Calculated properties

Compound & Space group & System & Method & Remark & Result \\
\hline
HfMnIr2 & Fm-3m, cubic & Ru dopant on an Ir site (Ru_Ir), substituted fraction x = 1/16 & vdW-DF2 & doubtful: it includes the strain energy of another functional's geometry & substitution energy 0.35 eV \\
MoRu2Co (11-20) & P-6m2, hexagonal & t_film = 4.0 Å & PBEsol+DMFT & - & largest lasting moment of a d shell in the paramagnet 1.255 μB; largest instantaneous moment of a d shell 1.803 μB; mass enhancement of the quasiparticles 2.634 \\
Mg15Bi & P-6m2, hexagonal & Mn dopant on a Mg site (Mn_Mg) (site 2 of 5), substituted fraction x = 1/30 & GGA-PBEsol & - & density of states within about 0.4 eV of the Fermi level 0.467 states/eV per atom; spin polarisation near the Fermi level -8.26 %; net spin moment of the cell 3.338 μB; largest spin moment on one atom 3.627 μB \\
Rh3Cu (11-20) & R-3m, rhombohedral & t_film = 8.0 Å & HSE & - & work function 4.30 eV \\